Crystal  Space group  Theory  Result
Rb2GeS3  C2/m  r2SCAN and r2SCAN+rVV10  electronic dielectric constant 3.47; ionic part of the relative permittivity 3.39; optical refractive index 1.86; optical birefringence 0.145; sub-bandgap reflectance 0.091; electronic dipole polarizability 19.4 Å³ per formula unit
orthorhombic Cs₂CdP₂O₇  Pnma  HSE06  electronic dielectric constant 2.41; optical refractive index 1.55; optical birefringence 0.021; sub-bandgap reflectance 0.047; electronic dipole polarizability 17.4 Å³ per formula unit
LiGaCl4  P21/c  r2SCAN  electronic dielectric constant 2.66; ionic part of the relative permittivity 3.13; optical refractive index 1.63; optical birefringence 0.054; sub-bandgap reflectance 0.057; electronic dipole polarizability 12.6 Å³ per formula unit
monoclinic zirconium trisulfide  P2₁/m  r2SCAN and r2SCAN+rVV10  electronic dielectric constant 6.98; ionic part of the relative permittivity 3.19; optical refractive index 2.64; optical birefringence 0.565; sub-bandgap reflectance 0.203; electronic dipole polarizability 13.3 Å³ per formula unit